Simulation summary

compound & symmetry & case & method & remark & highest Γ-point phonon frequency [1/cm] \\
\hline
HfTi$_{4}$Mn intermetallic & C2/m & (001) plane strained biaxially by -2.4% & MACE-MPA-0 (machine-learned potential) & without LO-TO splitting & 232 \\
Ba2Ag5LaSe5S & Cm & +0.5% biaxial strain in the (010) plane & DFT-r2SCAN & without LO-TO splitting & 224 \\
HfIr$_{4}$Al$_{3}$ intermetallic & P4/mmm & - & DFT-PBEsol & without LO-TO splitting & 380 \\
strontium calcium oxide (Sr$_{5}$CaO$_{6}$) & C2/m & - & MACE-MPA-0 (machine-learned potential) & without LO-TO splitting & 417 \\
HfPt2Au & I4/mmm & +1% biaxial strain in the (001) plane & PET-MAD-S 1.6 (machine-learned potential) & without LO-TO splitting & 144 \\
ScRbGeCl₆ & No. 149 & -1.5% (101̄0) biaxial strain & DFT-PBEsol & without LO-TO splitting & 306 \\
ordered HgIn$_{0.5}$Al$_{0.5}$I$_{2}$ & P1 & (001) plane strained biaxially by +2.25% & DFT-PBEsol & without LO-TO splitting & 330 \\
ordered In$_{0.2}$Ga$_{0.8}$As$_{0.8}$P$_{0.2}$ & Imm2 & - & PET-MAD-S 1.6 (machine-learned potential) & without LO-TO splitting & 345 \\